Calculated properties

Compound	Symmetry	System	Functional	Remark	Result
cubic PdPt₃Ge₈ (palladium platinum germanide)	No. 221	-	LAK	-	near-Fermi-level density of states (DOS, window half-width ≈ 0.4 eV) 0.409 states/eV per atom
Au4In3Sn3	P2/c	-	r²SCAN	-	near-Fermi-level density of states (DOS, window half-width ≈ 0.4 eV) 0.380 states/eV per atom
WFeCo6	P4/mmm	-	PBEsol	not the ground state; doubtful	near-Fermi-level density of states (DOS, window half-width ≈ 0.4 eV) 1.373 states/eV per atom; DOS spin polarization near E_F -15.16 %
tetragonal Ta₈Co₂AlGa intermetallic	No. 89	-3% isotropic strain within the (001) plane	LDA	-	near-Fermi-level density of states (DOS, window half-width ≈ 0.4 eV) 0.800 states/eV per atom
4Hb-TaS2	P63/mmc	-3% uniaxial strain along [1-100]	r2SCAN+rVV10	-	near-Fermi-level density of states (DOS, window half-width ≈ 0.4 eV) 0.488 states/eV per atom
rhombohedral Y₂ScRu₉ intermetallic	No. 166	keeping the Y₂ScFe₉ lattice	PBEsol	-	near-Fermi-level density of states (DOS, window half-width ≈ 0.4 eV) 1.071 states/eV per atom; DOS spin polarization near E_F 0.05 %; max. atomic spin moment m_s 0.113 μ_B
LaMn2GeSi	I4mm	spins ferromagnetic	WC	-	near-Fermi-level density of states (DOS, window half-width ≈ 0.4 eV) 0.697 states/eV per atom; DOS spin polarization near E_F -21.91 %; max. atomic spin moment m_s 1.846 μ_B
cubic Ni₂GeS₄	No. 227	-	LDA	-	near-Fermi-level density of states (DOS, window half-width ≈ 0.4 eV) 0.619 states/eV per atom; C11 119.0 GPa; C12 101.7 GPa; C44 45.29 GPa
CrGa	Pm-3m	+1.6% uniaxial strain along [111]	WC	-	near-Fermi-level density of states (DOS, window half-width ≈ 0.4 eV) 0.880 states/eV per atom; max. atomic spin moment m_s 2.761 μ_B
tetragonal PtPd₂Cu₉ intermetallic	No. 123	-	r²SCAN	-	near-Fermi-level density of states (DOS, window half-width ≈ 0.4 eV) 0.390 states/eV per atom
trigonal NbMoSi₂C₄	No. 156	ordered, space group P3m1, 30% unlike pairs	mBEEF	doubtful: the average over energy may be far from the value at the Fermi level itself, and can even change the other way	near-Fermi-level density of states (DOS, window half-width ≈ 0.4 eV) 0.419 states/eV per atom
rhombohedral Ti₆PdSn intermetallic	No. 148	-	PBEsol	-	near-Fermi-level density of states (DOS, window half-width ≈ 0.4 eV) 1.214 states/eV per atom